| Formula | Space group | Case | Functional | Remark | Highest zone-center phonon frequency [cm⁻¹] |
|---|---|---|---|---|---|
| ordered Mg₀.₅Cd₀.₅Se₀.₅S₀.₅ | Pmm2 | -2.25% biaxial strain in the (001) plane | PET-OMAD-S (machine-learned potential) | without LO-TO splitting | 269 |
| MoNiGe₂ | P4mm | - | DFT (PBEsol) | without LO-TO splitting | 253 |